Simulation summary

We ran r²SCAN+rVV10 on the etch step (*O)2Si(OH)2 + H2O(g) → (*O)Si(OH)3 + *OH (H2O breaking the Si-O back bond, with a neighbouring group of the surface as the proton's relay) on amorphous SiO2 (4.1 OH/nm²) (Si site with initial Si–O bond lengths of 1.60, 1.63, 1.64 and 1.64 Å, cell area 1.45 nm²) (remark: this method missed its lab check on barriers; a higher saddle may lie on the way; one patch of a glass that a learned potential made; one site of one small amorphous model; the surface is metastable, as it has a lower form) and found that its activation barrier (from the adsorbed state) is 2.25 eV, its transition-state energy (relative to the separated reactants) is 1.55 eV and its reverse barrier is 1.76 eV. When the etch step (*Si)3SiF + NH3(g) → (*Si)3Si(NH2) + HF(g) (NH3 replacing F) on Si(111) surface with each topmost Si atom bonded to one F atom (1.15 nm² slab model) is calculated with HSE06-D3(BJ)//r²SCAN+rVV10 (remark: r2SCAN+rVV10 missed its lab check on barriers), the activation barrier (from the adsorbed state) is 0.54 eV, the transition-state energy (relative to the separated reactants) is 0.21 eV, the reverse barrier (from an intermediate) is 0.45 eV and the overall barrier (largest rise from any state to a later one, desorption included) is 0.75 eV. When the reaction Cl* + H* → HCl(g) (recombinative desorption) at an adatom and the nearest rest atom (Si-Cl and Ge-H) on otherwise clean Si(111)2×2 with adatoms (lateral cell area of 1.54 nm²) is calculated with HSE06-D3(BJ)//r²SCAN+rVV10 (remark: r2SCAN+rVV10 missed its lab check on barriers), the activation barrier is 2.07 eV, the reverse barrier (from the adsorbed products) is 0.14 eV and the overall barrier (largest rise from any state to a later one, desorption included) is 2.30 eV.